DFT results

the study of adsorption in BEEF-vdW (on RPBE's structures) run on (001)-oriented Pr₄Al₃Si surface (Pmm2, orthorhombic) finished: standard deviation of the hydrogen adsorption energy over the BEEF-vdW ensemble = 0.13 eV, standard deviation of the sulfur adsorption energy over the BEEF-vdW ensemble = 0.20 eV, BEEF-vdW ensemble uncertainty in the adsorption energy difference between H and S = 0.13 eV
the study of adsorption in BEEF-vdW (on RPBE's structures) run on ScTi2N (Cmmm), (100) surface finished: standard deviation of the hydrogen adsorption energy over the BEEF-vdW ensemble = 0.11 eV
the study of adsorption in BEEF-vdW (on RPBE's structures) run on (221)-oriented Mo₂RuB₂ surface (Pnnm, orthorhombic) finished: standard deviation of the hydrogen adsorption energy over the BEEF-vdW ensemble = 0.06 eV
the study of adsorption in BEEF-vdW (on RPBE's structures) run on (105)-oriented ThSi2-type YSi₂ surface finished: standard deviation of the hydrogen adsorption energy over the BEEF-vdW ensemble = 0.06 eV, standard deviation σ_BEEF of the binding energy of adsorbed CO = 0.15 eV, BEEF-vdW error estimate for the adsorption energy of H relative to that of CO = 0.10 eV
the study of adsorption in BEEF-vdW (on RPBE's structures) run on (001)-oriented Y₄HfN₅ surface (I4, tetragonal) finished: standard deviation of the hydrogen adsorption energy over the BEEF-vdW ensemble = 0.21 eV
the study of adsorption in BEEF-vdW (on RPBE's structures) run on (001)-oriented Mg₂Zr₂Ag surface (I4/mmm, tetragonal) finished: standard deviation of the hydrogen adsorption energy over the BEEF-vdW ensemble = 0.14 eV
the study of adsorption in BEEF-vdW (on RPBE's structures) run on (110)-oriented NbGaGe surface (Fdd2, orthorhombic), slab: large finished: standard deviation of the hydrogen adsorption energy over the BEEF-vdW ensemble = 0.07 eV
the study of adsorption in BEEF-vdW (on RPBE's structures) run on (102)-oriented Ta₅GeB₂ surface (I4/mcm, tetragonal), slab: large finished: standard deviation of the hydrogen adsorption energy over the BEEF-vdW ensemble = 0.06 eV